Within vdW-DF2, BaMn2Sb2 (space group I4/mmm) is found to have a formation energy of -0.43 eV per atom.
Experiment gives SiC (F-43m) a = 4.349 Å (β (cubic)). zinc blende SiC was studied in GGA-PBEsol, where its unit-cell edge length a equals 4.357 Å.
orthorhombic LaRhO3 was studied in LAK, where its formation energy equals -2.48 eV per atom.
CdI2-type TiCl2 (space group P-3m1, no. 164) was studied in GGA-PBE, where its atomic volume equals 24.4 A^3/atom.